DFT results

Hf3W3Zr2C4 (No. 156) / SevenNet-l3i5 (machine-learned potential) (remark: without LO-TO splitting) / maximum zone-center phonon frequency (no LO-TO splitting): 617 cm^-1
AuBr, two-dimensional (2D) nanosheet, uniaxial strain εyy = +1.5%, y in-plane and ⊥ shortest lattice vector / HSEsol / conduction band minimum below the vacuum level: 3.07 eV
B6Sb (No. 166) / HSE06@PBE / calculated electronic band gap: 2.81 eV
LiCo6P4 (No. 187) / SCAN (remark: doubtful: it includes the strain energy of another functional's geometry) / formation enthalpy: -0.59 eV per atom
AlInN2 (No. 65) / PBEsol (remark: without LO-TO splitting) / maximum zone-center phonon frequency (no LO-TO splitting): 701 cm^-1
YAl3N4 (No. 215) / PBEsol / formation enthalpy: -1.33 eV per atom
Ge4SSe3 (No. 6) / LDA / effective mass of electrons: 0.19 mₑ
SnSi2 (No. 164) / PBE / bulk modulus B0: 63 GPa
LiTi2O4 spinel, (001) plane strained biaxially by +1.5% / AM05 / DOS within ~0.4 eV of EF: 0.334 states/eV per atom
Be2MgZn2O5 (No. 8), (001) plane strained biaxially by +1.5% / CHGNet 0.3.0 (machine-learned potential) / atomic volume: 10.0 Å³/atom
NaBaBi (No. 189), (0001) plane strained biaxially by +0.75% / HSE06@PBE / calculated minimum vertical band gap: 0.892 eV
LuCuCr3O8 (No. 156) / PBE+U / unit-cell edge length a: 5.909 Å / c lattice constant: 4.992 Å
ZrTiO4 (No. 13) / PBE (remark: doubtful) / direction-averaged hole mass mh (harmonic mean): 1.744 mₑ
GeBi4Te7 (No. 164), pressure: 4 GPa / rVV10 / relative change in volume ΔV/V0: -8.303 %
In2AlGaSe6 (P-6m2) / LDA (remark: doubtful: it includes the strain energy of another functional's geometry) / formation enthalpy: -0.50 eV per atom
LiBiCl4, two-dimensional (2D) nanosheet / r2SCAN / ionization energy: 7.67 eV
cubic perovskite KZnF3 (No. 221), -2.4% [001] uniaxial strain / PBE / strain energy: 2.422 meV/atom / uniaxial stress (tension positive): -2.383 GPa
Hf2Zr3N5 (No. 12) / optB88-vdW / calculated electronic band gap: 0.00 eV
zinc-blende CdSe (F-43m), -3% uniaxial strain along [001] / PET-OMat-S (machine-learned potential) / frequency of the lowest Γ-point optical mode (negative values denote imaginary frequencies): 154.0 cm^-1
WS2 (P63/mmc), +4.5% biaxial strain in the (0001) plane, other dimensions held / PBE+D3(BJ) / ε(0): 12.1
Tl2HgBiF6 (Fm-3m) / PBEsol / calculated electronic band gap: 0.00 eV
IrAu (Pm-3m) / WC / DOS within ~0.2 eV of EF: 1.596 states/eV per atom / maximum site-projected spin moment: 0.000 μB
fluorite-type GeO2 / PBEsol / crystal density: 6.379 g/cm3 / average nearest-neighbor distance: 2.068 Å / unit-cell edge length a: 4.776 Å / shortest Ge–X distance (X any atom): 2.068 Å [measured: GeO2 (amorphous): density 3.604 g/cm³]
SrGa2 (No. 191) / r2SCAN / atomic volume: 25.7 Å³/atom
MgZn3O4 (P3m1), -3% biaxial strain in the (0001) plane / PBE / out-of-plane strain ε⊥ for the (0001) orientation: 2.738 %
Cs2Ni2Cl3I3 (No. 8), AFM stacking of FM (001) layers / vdW-DF / total magnetic moment per atom: 0.00 μB per atom
ScGa2AlO6 (No. 146), R3 configuration, 54% heteroatomic pairs / PBE / crystal density: 5.022 g/cm3 / average nearest-neighbor distance: 1.937 Å / unit-cell edge length a: 5.076 Å / c lattice constant: 27.33 Å
Y2ScInN4 (No. 160) / PET-MAD-S 1.6 (machine-learned potential) / frequency of the lowest Γ-point optical mode (negative values denote imaginary frequencies): 94.91 cm^-1
WMo2N3 (C2/m), C2/m order with 33% unlike pairs / PET-OMAD-S (machine-learned potential) / energy difference ΔE with respect to the C2/m arrangement having 50% dissimilar-atom pairs: 0.623 meV/atom
rock-salt LaAs / PET-OMAD-S (machine-learned potential) / bulk modulus B0: 75 GPa [measured: bulk modulus 92 GPa]
Mn2PtNiSb2 (No. 189) / PBEsol / DOS within ~0.4 eV of EF: 0.631 states/eV per atom / spin polarization near the Fermi level: -22.73 % / maximum site-projected spin moment: 3.582 μB
CaPbZr2O6 (No. 25), pressure: 2.5 GPa / PBE / unit-cell edge length a: 4.081 Å / b: 8.201 Å / c lattice constant: 4.308 Å / crystal density: 6.054 g/cm3 / average nearest-neighbor distance: 2.116 Å